First-principles data

hydroxylated monoclinic ZrO2(-111), with 4.5 bridging OH per nm², MoO2Cl2 adsorbed on a full inhibitor layer of butanal (bound by butanal + H* → C4H9O*; 3.0 per nm²), 1.33 nm² cell, gas at 10 Pa; transition-state theory on HSE06-D3(BJ)//r2SCAN+rVV10 (remark: not checked against measurements; it binds more strongly between the inhibitors; rates may be too high at low temperature; with estimated vibrations); log10(equilibrium coverage) of the molecularly adsorbed species at 400 °C, as a fraction of sites and with reactions neglected -3.7
dried non-crystalline SiO2 featuring exposed, strained Si sites and free OH groups at an areal density of 1.4 nm⁻², butanethiol adsorbed, supercell area 1.45 nm², p_gas = 10 Pa; transition-state theory on optB88-vdW//r2SCAN+rVV10 (remark: not checked against measurements; one patch of a glass that a learned potential made; the slab has a lower form); log10(equilibrium coverage) of the molecularly adsorbed species at 250 °C, as a fraction of sites and with reactions neglected -2.0
bare W(110), Mo(CO)6 adsorbed on a full inhibitor layer of octylphosphonic acid (bound by OctPO3H2 → PC8H18O3* + ½ H2; 5.4 per nm²), 1.48 nm² cell, gas at 10 Pa; transition-state theory on r2SCAN+rVV10 (remark: not checked against measurements; with estimated vibrations); log10(equilibrium coverage) of the molecularly adsorbed species at 250 °C, as a fraction of sites and with reactions neglected -8.4
bare Pt(111), MoCl5 adsorbed on a full inhibitor layer of 3-hexyne (bound by hexyne → C6H9* + ½ H2; 3.0 per nm²), less one molecule per cell,, 1.67 nm² cell, gas at 10 Pa; transition-state theory on r2SCAN+rVV10 (remark: not checked against measurements; with estimated vibrations); log10(equilibrium coverage) of the molecularly adsorbed species at 400 °C, as a fraction of sites and with reactions neglected -0.1
clean Mo(110), MoCl5 adsorbed on a full inhibitor layer of methanethiol (bound by MeSH → CH3S* + ½ H2; 7.8 per nm²), less one molecule per cell,, supercell area 1.54 nm², p_gas = 10 Pa; transition-state theory on optB88-vdW//r2SCAN+rVV10 (remark: not checked against measurements; each molecule is taken to wait as the bound ion; the adsorbed precursor is ionized, so this holds only at about one per cell; with estimated vibrations); log10(equilibrium coverage) of the molecularly adsorbed species at 400 °C, as a fraction of sites and with reactions neglected 0.0
bare TiN(100), RuO4 adsorbed on a full inhibitor layer of ethanol (bound by EtOH → C2H5O* + ½ H2; 6.7 per nm²), less one molecule per cell,, 1.78 nm² cell, gas at 10 Pa; transition-state theory on r2SCAN+rVV10 (remark: not checked against measurements; with estimated vibrations); log10(equilibrium coverage) of the molecularly adsorbed species at 250 °C, as a fraction of sites and with reactions neglected 0.0
amorphous Al2O3 with 7.2 OH/nm², MoO2Cl2 adsorbed on a full inhibitor layer of phenol (bound by phenol + OH* → C6H5O* + H2O; 3.6 per nm²), less one molecule per cell,, supercell area 1.11 nm², p_gas = 10 Pa; transition-state theory on optB88-vdW//r2SCAN+rVV10 (remark: not checked against measurements; one patch of a glass that a learned potential made; the slab has a lower form; with estimated vibrations); log10(equilibrium coverage) of the molecularly adsorbed species at 400 °C, as a fraction of sites and with reactions neglected -4.6
Cu2O(100) slab with 5.6 bridge-bonded OH per nm² (native Cu oxide model), TiCl4 adsorbed, supercell area 1.43 nm², p_gas = 10 Pa; transition-state theory on rev-vdW-DF2//r2SCAN+rVV10 (remark: not checked against measurements; includes a rearrangement of the surface); log10(equilibrium coverage) of the molecularly adsorbed species at 250 °C, as a fraction of sites and with reactions neglected -4.2
amorphous MoO3 with an OH density of 4.1 nm⁻², as a model of native Mo oxide, MoO2Cl2 adsorbed on a full inhibitor layer of butylphosphonic acid (bound by BuPO3H2 + OH* → PC4H10O3* + H2O; 3.4 per nm²), less one molecule per cell,, supercell area 1.46 nm², p_gas = 10 Pa; transition-state theory on r2SCAN+rVV10 (remark: not checked against measurements; one patch of a glass that a learned potential made; the reference layer relaxed to a lower form; with estimated vibrations); log10(equilibrium coverage) of the molecularly adsorbed species at 400 °C, as a fraction of sites and with reactions neglected -9.1
non-crystalline Si3N4 with 4.3 surface NH2 and 4.3 surface NH per square nanometer, (cyclopentadienyl)tris(dimethylamido)hafnium adsorbed on a full inhibitor layer of butylamine (bound by BuNH2 → C4H11N*; 1.7 per nm²), supercell area 1.16 nm², p_gas = 10 Pa; transition-state theory on r2SCAN+rVV10 (remark: not checked against measurements; one patch of a glass that a learned potential made; the slab has a lower form; with estimated vibrations); log10(equilibrium coverage) of the molecularly adsorbed species at 250 °C, as a fraction of sites and with reactions neglected -5.9
clean Ru(0001), bis(ethylcyclopentadienyl)ruthenium adsorbed on a full inhibitor layer of trimethoxy(propyl)silane (bound by Si(nPr)(OMe)3 → SiC6H15O3* + ½ H2; 1.9 per nm²), less one molecule per cell,, supercell area 1.57 nm², p_gas = 10 Pa; transition-state theory on optB88-vdW//r2SCAN+rVV10 (remark: not checked against measurements; with estimated vibrations); log10(equilibrium coverage) of the molecularly adsorbed species at 250 °C, as a fraction of sites and with reactions neglected -0.7
amorphous HfO2 with 6.7 OH/nm², N,N-dimethylaniline adsorbed, supercell area 1.19 nm², p_gas = 10 Pa; transition-state theory on optB88-vdW//r2SCAN+rVV10 (remark: not checked against measurements; one patch of a glass that a learned potential made); log10(equilibrium coverage) of the molecularly adsorbed species at 250 °C, as a fraction of sites and with reactions neglected -3.5